Calculated properties

Ga8SrLi3 [P6/mmm, No. 191]
functional: DFT (r2SCAN)
calculated density: 4.93 g cm⁻³
cohesive energy (E_coh): 2.79 eV per atom
electronic DOS g(EF): 0.21 per eV per atom